Relaxed structures from a DFT study of interstitial B at the coincidence interface of B20 CoSi(001) with Ru(0001)

They can include metastable forms and reference structures, such as a clean host or a free molecule. Learned potentials proposed many of the starting structures, and made any amorphous part.

A slab (BCo60Ru60Si60, net moment 4.5 μB), relaxed in r2SCAN with the first 35 atoms held:
181
Lattice="8.7644 4.3822 0 -4.3822 8.7644 0 0 0 33.05" pbc="T T F"
Ru 1.381 4.234 12.715
Ru 6.152 5.039 12.69
Ru -1.704 7.624 12.703
Ru 2.967 8.652 12.695
Ru 4.85 10.353 12.693
Ru 2.334 11.246 12.71
Ru 2.068 1.656 12.791
Ru 4.05 3.344 12.825
Ru -1.215 5.095 12.826
Ru 0.808 6.862 12.789
Ru 5.459 7.745 12.759
Ru -0.606 2.473 12.948
Ru 0.221 9.456 12.897
Ru 3.491 5.972 13.019
Ru 4.301 12.973 13.023
Si -2.846 5.906 14.739
Co 2.367 3.61 14.833
Co 6.685 3.731 14.821
Si 1.518 5.778 14.766
Si 5.727 5.969 14.778
Co 2.265 7.986 14.801
Co -2.191 8.228 14.836
Si 1.44 10.272 14.757
Si 1.256 1.531 14.917
Co 6.71 8.083 14.86
Si 0.047 8.065 15.22
Si 0.102 3.701 15.255
Si 4.454 8.05 15.285
Si 4.497 3.641 15.475
Co 3.595 10.253 15.525
Si 4.423 12.406 15.517
Co -0.761 5.935 15.567
Co -0.76 10.262 15.617
Co 3.602 5.895 15.703
Co 7.911 5.92 15.659
Ru 3.559 1.847 6.515
Ru 0.937 2.721 6.538
Ru -1.686 3.59 6.514
Ru 5.607 3.609 6.527
Ru 2.986 4.474 6.525
Ru 0.351 5.345 6.526
Ru 7.659 5.351 6.518
Ru -2.262 6.23 6.516
Ru 5.023 6.221 6.523
Ru 2.401 7.101 6.514
Ru -0.225 7.973 6.512
Ru -2.86 8.869 6.523
Ru 4.44 8.85 6.514
Ru 1.823 9.735 6.506
Ru 3.861 11.488 6.497
Ru 0.264 9.475 8.542
Ru 4.935 10.356 8.539
Ru 2.02 1.569 8.588
Ru -0.616 2.452 8.569
Ru 4.048 3.335 8.559
Ru 1.44 4.205 8.585
Ru -1.199 5.064 8.564
Ru 6.119 5.085 8.575
Ru 3.47 5.955 8.578
Ru 0.857 6.833 8.563
Ru -1.782 7.709 8.556
Ru 5.535 7.701 8.555
Ru 2.884 8.576 8.551
Ru 2.316 11.213 8.555
Ru 4.366 12.984 8.56
Ru 5.597 3.591 10.648
Ru -0.217 8.007 10.644
Ru 4.456 8.858 10.617
Ru 3.861 11.543 10.65
Ru 3.599 1.861 10.687
Ru 0.913 2.721 10.715
Ru -1.683 3.591 10.719
Ru 3.012 4.502 10.731
Ru 0.328 5.379 10.673
Ru 7.723 5.372 10.716
Ru -2.267 6.214 10.656
Ru 5.006 6.242 10.69
Ru 2.412 7.102 10.719
Ru -2.85 8.846 10.721
Ru 1.802 9.727 10.663
Co 1.347 4.912 16.892
Co 5.728 4.954 16.925
Si -2.146 7.192 16.928
Co 1.348 9.297 16.873
Co 5.714 9.343 16.877
Si 2.245 11.55 16.941
Si 2.247 2.776 16.979
Si 2.22 7.156 16.966
Si 6.598 7.202 16.971
Co -3.053 9.343 16.971
Si -0.788 4.98 17.712
Si -0.778 9.351 17.741
Si 3.593 9.357 17.719
Co 0.101 2.74 17.844
Co 4.496 2.718 17.817
Si 3.604 4.975 17.787
Si 7.958 4.991 17.773
Co 0.094 7.105 17.824
Co 4.486 7.123 17.849
Co 4.467 11.49 17.806
Co 2.276 3.663 19.101
Co 6.653 3.656 19.09
Si 1.402 5.796 19.149
Co -2.098 8.04 19.089
Co 2.27 8.049 19.081
Co 6.657 8.062 19.088
Si 1.405 10.176 19.143
Si 5.785 10.19 19.131
Si 1.403 1.423 19.17
Si 5.786 5.805 19.165
Si 0.029 3.616 19.97
Si 4.422 3.606 19.966
Co 3.542 5.85 20.022
Co -0.842 5.855 20.001
Co 7.92 5.852 20.027
Si 0.036 7.997 19.962
Si 4.412 8.001 19.965
Co -0.836 10.238 20.02
Co 3.543 10.235 20.004
Si 4.417 12.376 19.955
Si 2.218 2.79 21.349
Co 1.355 4.935 21.296
Co 5.73 4.921 21.306
Si -2.152 7.178 21.332
Si 2.224 7.175 21.339
Si 6.607 7.175 21.345
Co -3.039 9.311 21.301
Co 1.352 9.318 21.294
Co 5.741 9.318 21.284
Si 2.228 11.553 21.34
Si -0.782 4.987 22.145
Si 3.597 9.365 22.142
Co 4.468 2.74 22.236
Co 0.077 2.751 22.223
Si 3.594 4.984 22.161
Si 7.974 4.995 22.178
Co 0.086 7.134 22.204
Co 4.47 7.126 22.206
Si -0.788 9.366 22.15
Co 4.465 11.519 22.202
Co 2.295 3.665 23.493
Co 6.668 3.667 23.49
Co 2.29 8.05 23.478
Co -2.101 8.069 23.479
Co 6.668 8.062 23.493
Si 5.786 10.209 23.52
Si 1.376 1.438 23.569
Si 1.403 5.814 23.561
Si 5.77 5.808 23.576
Si 1.404 10.182 23.564
Si 4.42 7.986 24.347
Si 0.02 3.615 24.374
Si 4.409 3.592 24.384
Co 3.547 5.832 24.388
Co -0.843 5.863 24.35
Co 7.871 5.851 24.445
Si 0.041 7.995 24.361
Co -0.87 10.221 24.387
Co 3.539 10.213 24.366
Si 4.411 12.365 24.356
B 6.743 7.504 25.556
Co 5.805 9.3 25.586
Co 1.379 4.898 25.666
Co 5.781 4.859 25.684
Co -3.012 9.286 25.655
Co 1.413 9.262 25.664
Si -2.093 7.152 25.921
Si 2.264 11.465 25.949
Si 2.201 2.74 25.982
Si 2.341 7.13 25.962
Co 4.633 7.059 26.418
Co -0.108 2.741 26.504
Co 4.426 2.683 26.505
Si 3.612 4.891 26.522
Si -0.785 4.96 26.526
Co 0.106 7.096 26.483
Si 3.679 9.248 26.519
Si -0.75 9.281 26.548
Co 4.481 11.414 26.471
Si 8.021 4.787 26.559
Si 6.581 6.511 27.39

A slab (Co60Ru60Si60, net moment 3.6 μB), relaxed in r2SCAN with the first 35 atoms held:
180
Lattice="8.7644 4.3822 0 -4.3822 8.7644 0 0 0 33.05" pbc="T T F"
Ru 1.381 4.234 12.715
Ru 6.152 5.039 12.69
Ru -1.704 7.624 12.703
Ru 2.967 8.652 12.695
Ru 4.85 10.353 12.693
Ru 2.334 11.246 12.71
Ru 2.068 1.656 12.791
Ru 4.05 3.344 12.825
Ru -1.215 5.095 12.826
Ru 0.808 6.862 12.789
Ru 5.459 7.745 12.759
Ru -0.606 2.473 12.948
Ru 0.221 9.456 12.897
Ru 3.491 5.972 13.019
Ru 4.301 12.973 13.023
Si -2.846 5.906 14.739
Co 2.367 3.61 14.833
Co 6.685 3.731 14.821
Si 1.518 5.778 14.766
Si 5.727 5.969 14.778
Co 2.265 7.986 14.801
Co -2.191 8.228 14.836
Si 1.44 10.272 14.757
Si 1.256 1.531 14.917
Co 6.71 8.083 14.86
Si 0.047 8.065 15.22
Si 0.102 3.701 15.255
Si 4.454 8.05 15.285
Si 4.497 3.641 15.475
Co 3.595 10.253 15.525
Si 4.423 12.406 15.517
Co -0.761 5.935 15.567
Co -0.76 10.262 15.617
Co 3.602 5.895 15.703
Co 7.911 5.92 15.659
Ru 3.562 1.85 6.515
Ru 0.939 2.724 6.538
Ru -1.684 3.592 6.514
Ru 5.609 3.611 6.527
Ru 2.987 4.477 6.525
Ru 0.354 5.348 6.525
Ru 7.661 5.354 6.518
Ru -2.26 6.233 6.516
Ru 5.025 6.224 6.523
Ru 2.403 7.103 6.514
Ru -0.223 7.976 6.513
Ru -2.858 8.872 6.522
Ru 4.442 8.853 6.513
Ru 1.825 9.738 6.506
Ru 3.863 11.491 6.497
Ru 0.266 9.477 8.542
Ru 4.937 10.358 8.539
Ru 2.022 1.571 8.588
Ru -0.615 2.454 8.569
Ru 4.049 3.337 8.559
Ru 1.442 4.207 8.585
Ru -1.197 5.066 8.564
Ru 6.12 5.088 8.576
Ru 3.472 5.958 8.577
Ru 0.858 6.835 8.563
Ru -1.78 7.711 8.556
Ru 5.537 7.703 8.555
Ru 2.886 8.578 8.551
Ru 2.317 11.215 8.555
Ru 4.368 12.986 8.56
Ru 5.598 3.592 10.648
Ru -0.216 8.008 10.644
Ru 4.457 8.859 10.617
Ru 3.862 11.545 10.65
Ru 3.6 1.862 10.687
Ru 0.914 2.723 10.715
Ru -1.682 3.593 10.719
Ru 3.013 4.503 10.732
Ru 0.329 5.38 10.673
Ru 7.724 5.373 10.716
Ru -2.266 6.215 10.656
Ru 5.007 6.243 10.69
Ru 2.413 7.103 10.719
Ru -2.85 8.848 10.72
Ru 1.803 9.729 10.663
Co 1.346 4.915 16.892
Co 5.727 4.957 16.925
Si -2.147 7.193 16.929
Co 1.347 9.299 16.875
Co 5.713 9.346 16.877
Si 2.245 11.552 16.941
Si 2.247 2.779 16.978
Si 2.22 7.158 16.966
Si 6.597 7.204 16.971
Co -3.053 9.344 16.971
Si -0.79 4.982 17.712
Si -0.779 9.355 17.742
Si 3.592 9.36 17.72
Co 0.1 2.744 17.843
Co 4.495 2.721 17.818
Si 3.604 4.98 17.787
Si 7.958 4.993 17.772
Co 0.092 7.106 17.827
Co 4.484 7.127 17.849
Co 4.466 11.492 17.806
Co 2.276 3.669 19.101
Co 6.653 3.66 19.09
Co -2.096 8.042 19.09
Co 2.268 8.055 19.082
Co 6.655 8.068 19.089
Si 1.406 10.181 19.145
Si 5.784 10.194 19.133
Si 1.404 1.427 19.168
Si 1.402 5.801 19.15
Si 5.786 5.81 19.162
Si 0.028 3.623 19.968
Si 4.42 3.613 19.964
Co -0.847 5.862 20.006
Co 3.541 5.861 20.024
Co 7.919 5.856 20.022
Si 0.035 8.002 19.966
Si 4.41 8.009 19.964
Co -0.836 10.244 20.022
Co 3.544 10.242 20.009
Si 4.419 12.379 19.955
Si 2.219 2.799 21.345
Co 1.35 4.944 21.296
Co 5.728 4.928 21.302
Si -2.155 7.181 21.342
Si 2.221 7.186 21.343
Si 6.608 7.182 21.341
Co -3.034 9.313 21.296
Co 1.352 9.326 21.298
Co 5.734 9.319 21.292
Si 2.228 11.561 21.341
Co 0.077 2.757 22.212
Co 4.467 2.754 22.234
Si -0.785 4.995 22.153
Si 3.593 5 22.16
Si 7.978 4.993 22.158
Co 0.081 7.138 22.214
Co 4.471 7.146 22.211
Si -0.788 9.371 22.151
Si 3.594 9.378 22.153
Co 4.47 11.523 22.212
Co 2.295 3.679 23.485
Co 6.664 3.686 23.487
Co -2.101 8.072 23.488
Co 2.286 8.064 23.491
Co 6.662 8.069 23.484
Si 1.386 1.445 23.556
Si 1.394 5.823 23.559
Si 5.772 5.821 23.558
Si 1.4 10.2 23.56
Si 5.774 10.206 23.558
Si 0.026 3.622 24.371
Si 4.408 3.624 24.384
Co -0.861 5.848 24.382
Co 3.531 5.854 24.383
Co 7.905 5.856 24.385
Si 0.027 7.997 24.374
Si 4.406 8.005 24.372
Co -0.865 10.24 24.376
Co 3.53 10.239 24.381
Si 4.406 12.39 24.373
Co 1.383 4.915 25.653
Co 5.766 4.923 25.658
Co -2.998 9.3 25.655
Co 1.382 9.301 25.656
Co 5.759 9.298 25.655
Si 2.258 2.77 25.938
Si -2.125 7.149 25.938
Si 2.255 7.154 25.921
Si 6.641 7.153 25.946
Si 2.257 11.535 25.933
Co 0.066 2.717 26.502
Co 4.447 2.708 26.505
Si 3.616 4.912 26.536
Si 8.001 4.931 26.547
Co 0.062 7.093 26.499
Co 4.443 7.094 26.5
Si -0.757 9.303 26.547
Si 3.616 9.312 26.542
Co 4.446 11.482 26.497
Si -0.757 4.925 26.552

A slab (BCo60Ru60Si60, net moment 3.8 μB), relaxed in r2SCAN with the first 35 atoms held:
181
Lattice="8.7644 4.3822 0 -4.3822 8.7644 0 0 0 33.05" pbc="T T F"
Ru 1.381 4.234 12.715
Ru 6.152 5.039 12.69
Ru -1.704 7.624 12.703
Ru 2.967 8.652 12.695
Ru 4.85 10.353 12.693
Ru 2.334 11.246 12.71
Ru 2.068 1.656 12.791
Ru 4.05 3.344 12.825
Ru -1.215 5.095 12.826
Ru 0.808 6.862 12.789
Ru 5.459 7.745 12.759
Ru -0.606 2.473 12.948
Ru 0.221 9.456 12.897
Ru 3.491 5.972 13.019
Ru 4.301 12.973 13.023
Si -2.846 5.906 14.739
Co 2.367 3.61 14.833
Co 6.685 3.731 14.821
Si 1.518 5.778 14.766
Si 5.727 5.969 14.778
Co 2.265 7.986 14.801
Co -2.191 8.228 14.836
Si 1.44 10.272 14.757
Si 1.256 1.531 14.917
Co 6.71 8.083 14.86
Si 0.047 8.065 15.22
Si 0.102 3.701 15.255
Si 4.454 8.05 15.285
Si 4.497 3.641 15.475
Co 3.595 10.253 15.525
Si 4.423 12.406 15.517
Co -0.761 5.935 15.567
Co -0.76 10.262 15.617
Co 3.602 5.895 15.703
Co 7.911 5.92 15.659
Ru 3.56 1.848 6.515
Ru 0.938 2.722 6.538
Ru -1.685 3.59 6.514
Ru 5.608 3.609 6.527
Ru 2.986 4.475 6.525
Ru 0.352 5.346 6.526
Ru 7.66 5.352 6.518
Ru -2.261 6.231 6.516
Ru 5.024 6.222 6.523
Ru 2.401 7.101 6.514
Ru -0.224 7.974 6.513
Ru -2.86 8.87 6.523
Ru 4.44 8.851 6.514
Ru 1.824 9.736 6.506
Ru 3.861 11.489 6.497
Ru 0.264 9.476 8.542
Ru 4.936 10.357 8.539
Ru 2.021 1.57 8.588
Ru -0.616 2.453 8.569
Ru 4.048 3.336 8.559
Ru 1.441 4.206 8.585
Ru -1.198 5.064 8.564
Ru 6.12 5.086 8.575
Ru 3.471 5.956 8.578
Ru 0.857 6.834 8.563
Ru -1.781 7.71 8.556
Ru 5.536 7.702 8.555
Ru 2.885 8.577 8.551
Ru 2.316 11.214 8.555
Ru 4.367 12.985 8.56
Ru 5.598 3.591 10.648
Ru -0.217 8.008 10.644
Ru 4.456 8.858 10.617
Ru 3.861 11.544 10.65
Ru 3.6 1.861 10.687
Ru 0.914 2.722 10.715
Ru -1.683 3.592 10.719
Ru 3.012 4.502 10.732
Ru 0.328 5.379 10.673
Ru 7.723 5.372 10.716
Ru -2.267 6.215 10.656
Ru 5.007 6.242 10.69
Ru 2.413 7.102 10.719
Ru -2.85 8.847 10.721
Ru 1.802 9.728 10.663
Co 1.346 4.911 16.892
Co 5.728 4.955 16.925
Si -2.145 7.192 16.929
Co 1.349 9.299 16.873
Co 5.713 9.343 16.878
Si 2.245 11.551 16.94
Si 2.247 2.776 16.978
Si 2.217 7.156 16.965
Si 6.598 7.202 16.971
Co -3.053 9.342 16.971
Si -0.789 4.981 17.713
Si -0.778 9.35 17.74
Si 3.592 9.358 17.719
Co 0.1 2.74 17.845
Co 4.497 2.719 17.816
Si 3.603 4.975 17.787
Si 7.958 4.99 17.772
Co 0.093 7.104 17.824
Co 4.486 7.123 17.848
Co 4.468 11.489 17.806
Co 2.274 3.663 19.101
Co 6.655 3.657 19.09
Si 1.4 5.795 19.149
Co -2.098 8.038 19.092
Co 2.272 8.048 19.08
Co 6.654 8.064 19.088
Si 1.409 10.178 19.138
Si 5.787 10.192 19.136
Si 1.403 1.42 19.169
Si 5.785 5.805 19.164
Si 0.026 3.616 19.97
Si 4.421 3.608 19.963
Co -0.843 5.853 20.011
Co 3.543 5.852 20.022
Co 7.917 5.852 20.025
Si 0.035 7.994 19.959
Si 4.411 8.003 19.965
Co -0.834 10.238 20.021
Co 3.547 10.239 20.007
Si 4.421 12.375 19.956
Si 2.216 2.789 21.341
Co 1.345 4.935 21.299
Co 5.723 4.924 21.306
Si -2.148 7.173 21.348
Si 2.219 7.176 21.324
Si 6.601 7.176 21.348
Co -3.033 9.304 21.3
Co 1.344 9.323 21.284
Co 5.735 9.313 21.294
Si 2.231 11.559 21.34
Si 3.607 9.382 22.149
Co 0.072 2.743 22.212
Co 4.47 2.75 22.232
Si -0.789 4.982 22.159
Si 3.585 4.994 22.164
Si 7.974 4.987 22.159
Co 0.091 7.129 22.212
Co 4.466 7.131 22.225
Si -0.784 9.365 22.153
Co 4.477 11.522 22.218
Co 2.288 8.076 23.421
Co 2.292 3.655 23.472
Co 6.663 3.688 23.489
Co -2.072 8.064 23.496
Co 6.635 8.062 23.497
Si 1.393 1.426 23.561
Si 1.399 5.826 23.579
Si 5.758 5.823 23.573
Si 1.413 10.199 23.551
Si 5.778 10.199 23.568
Si -0.005 3.589 24.352
Si 4.404 3.617 24.376
Co -0.847 5.84 24.378
Co 7.892 5.841 24.393
Co 3.496 5.853 24.41
Si 0.09 7.992 24.376
Si 4.336 8.008 24.425
Co -0.85 10.237 24.382
Co 3.538 10.256 24.38
Si 4.423 12.4 24.364
Co 1.377 4.824 25.641
Co 5.738 4.925 25.667
Co -2.959 9.277 25.666
Co 5.762 9.295 25.677
Co 1.384 9.365 25.662
Si 2.25 2.716 25.954
Si -2.005 7.144 25.992
Si 6.559 7.132 25.974
Si 2.285 11.568 25.952
B 2.349 6.475 26.081
Co 0.325 7.036 26.43
Co 0.026 2.701 26.497
Co 4.45 2.694 26.511
Si -0.752 4.921 26.529
Si 8.012 4.926 26.548
Co 4.249 7.074 26.542
Co 4.513 11.531 26.477
Si 3.608 4.821 26.561
Si -0.714 9.268 26.554
Si 3.648 9.444 26.583
Si 2.137 7.906 27.504

A slab (BCo60Ru60Si60, net moment 4.4 μB), relaxed in r2SCAN with the first 35 atoms held:
181
Lattice="8.7644 4.3822 0 -4.3822 8.7644 0 0 0 33.05" pbc="T T F"
Ru 1.381 4.234 12.715
Ru 6.152 5.039 12.69
Ru -1.704 7.624 12.703
Ru 2.967 8.652 12.695
Ru 4.85 10.353 12.693
Ru 2.334 11.246 12.71
Ru 2.068 1.656 12.791
Ru 4.05 3.344 12.825
Ru -1.215 5.095 12.826
Ru 0.808 6.862 12.789
Ru 5.459 7.745 12.759
Ru -0.606 2.473 12.948
Ru 0.221 9.456 12.897
Ru 3.491 5.972 13.019
Ru 4.301 12.973 13.023
Si -2.846 5.906 14.739
Co 2.367 3.61 14.833
Co 6.685 3.731 14.821
Si 1.518 5.778 14.766
Si 5.727 5.969 14.778
Co 2.265 7.986 14.801
Co -2.191 8.228 14.836
Si 1.44 10.272 14.757
Si 1.256 1.531 14.917
Co 6.71 8.083 14.86
Si 0.047 8.065 15.22
Si 0.102 3.701 15.255
Si 4.454 8.05 15.285
Si 4.497 3.641 15.475
Co 3.595 10.253 15.525
Si 4.423 12.406 15.517
Co -0.761 5.935 15.567
Co -0.76 10.262 15.617
Co 3.602 5.895 15.703
Co 7.911 5.92 15.659
Ru 3.56 1.848 6.515
Ru 0.938 2.722 6.538
Ru -1.685 3.59 6.514
Ru 5.608 3.609 6.527
Ru 2.986 4.475 6.525
Ru 0.352 5.346 6.526
Ru 7.66 5.352 6.518
Ru -2.261 6.231 6.516
Ru 5.024 6.222 6.523
Ru 2.401 7.101 6.514
Ru -0.224 7.974 6.513
Ru -2.86 8.87 6.523
Ru 4.44 8.851 6.514
Ru 1.824 9.736 6.506
Ru 3.861 11.489 6.497
Ru 0.264 9.476 8.542
Ru 4.935 10.357 8.539
Ru 2.021 1.57 8.588
Ru -0.616 2.453 8.569
Ru 4.048 3.336 8.559
Ru 1.441 4.206 8.585
Ru -1.198 5.064 8.564
Ru 6.12 5.086 8.575
Ru 3.47 5.956 8.578
Ru 0.857 6.834 8.563
Ru -1.781 7.71 8.556
Ru 5.536 7.702 8.555
Ru 2.885 8.577 8.551
Ru 2.316 11.214 8.555
Ru 4.367 12.985 8.56
Ru 5.598 3.591 10.648
Ru -0.217 8.007 10.644
Ru 4.456 8.858 10.617
Ru 3.861 11.544 10.65
Ru 3.6 1.861 10.687
Ru 0.913 2.722 10.715
Ru -1.683 3.592 10.719
Ru 3.012 4.502 10.732
Ru 0.328 5.379 10.673
Ru 7.723 5.372 10.716
Ru -2.267 6.214 10.656
Ru 5.007 6.242 10.69
Ru 2.413 7.102 10.719
Ru -2.85 8.847 10.721
Ru 1.802 9.728 10.663
Co 1.346 4.912 16.892
Co 5.728 4.955 16.925
Si -2.146 7.192 16.929
Co 1.349 9.297 16.874
Co 5.713 9.343 16.877
Si 2.246 11.55 16.94
Si 2.247 2.776 16.978
Si 2.22 7.156 16.966
Si 6.597 7.202 16.971
Co -3.053 9.342 16.971
Si -0.789 4.98 17.712
Si -0.777 9.35 17.741
Si 3.592 9.357 17.72
Co 0.1 2.74 17.844
Co 4.497 2.718 17.817
Si 3.604 4.976 17.787
Si 7.958 4.99 17.772
Co 0.093 7.104 17.824
Co 4.486 7.124 17.85
Co 4.467 11.49 17.806
Co 2.276 3.664 19.101
Co 6.655 3.656 19.09
Si 1.401 5.796 19.148
Co -2.098 8.038 19.09
Co 2.27 8.049 19.083
Co 6.654 8.063 19.088
Si 1.408 10.177 19.143
Si 5.784 10.189 19.133
Si 1.404 1.422 19.168
Si 5.786 5.805 19.164
Si 0.026 3.616 19.969
Si 4.422 3.608 19.964
Co -0.847 5.852 20.003
Co 3.543 5.853 20.024
Co 7.918 5.852 20.025
Si 0.035 7.995 19.962
Si 4.411 8.002 19.968
Co -0.834 10.238 20.017
Co 3.547 10.237 20.008
Si 4.42 12.374 19.956
Si 2.22 2.79 21.342
Co 1.35 4.934 21.293
Co 5.73 4.921 21.306
Si -2.156 7.171 21.339
Si 2.222 7.176 21.335
Si 6.604 7.177 21.349
Co -3.034 9.308 21.297
Co 1.357 9.321 21.291
Co 5.734 9.315 21.293
Si 2.233 11.556 21.341
Si -0.784 9.363 22.142
Co 0.077 2.748 22.216
Co 4.473 2.744 22.231
Si -0.795 4.981 22.151
Si 3.597 4.995 22.162
Si 7.978 4.988 22.162
Co 0.075 7.124 22.201
Co 4.47 7.139 22.222
Si 3.599 9.372 22.155
Co 4.472 11.517 22.217
Co 2.304 3.663 23.477
Co 6.668 3.682 23.49
Si 1.384 5.806 23.536
Co 2.278 8.04 23.477
Co -2.092 8.066 23.48
Co 6.653 8.06 23.498
Si 1.394 1.434 23.561
Si 5.772 5.822 23.567
Si 1.415 10.19 23.553
Si 5.773 10.195 23.565
Si 0.05 7.984 24.347
Si 0.021 3.611 24.368
Si 4.417 3.606 24.375
Co -0.863 5.843 24.374
Co 3.51 5.845 24.391
Co 7.903 5.853 24.397
Si 4.365 8.005 24.406
Co -0.844 10.219 24.375
Co 3.538 10.245 24.387
Si 4.42 12.396 24.371
B 2.113 7.048 25.384
Co 1.397 4.901 25.611
Co 5.756 4.916 25.663
Co -2.963 9.288 25.662
Co 1.436 9.258 25.653
Co 5.756 9.294 25.676
Si 2.26 2.755 25.927
Si 2.284 11.541 25.948
Si -2.039 7.146 25.981
Si 6.578 7.132 25.99
Co 0.251 7.063 26.406
Co 0.049 2.727 26.502
Co 4.462 2.676 26.493
Si -0.731 4.948 26.535
Si 3.595 4.863 26.515
Si 8.02 4.935 26.547
Co 4.283 7.065 26.495
Si -0.701 9.25 26.538
Co 4.498 11.516 26.492
Si 3.638 9.397 26.595
Si 2.212 7.549 27.404
